Simulation summary

Task: estimate the LDA result for a sheet of MgGeBr5Cl.
Answer: electron affinity 5.83 eV

Q: What does HSE06 give for an ultrathin sheet of BiSc<sub>3</sub>Se<sub>2</sub>Te<sub>4</sub> (remark: doubtful)?
A: The electron affinity is 4.75 eV.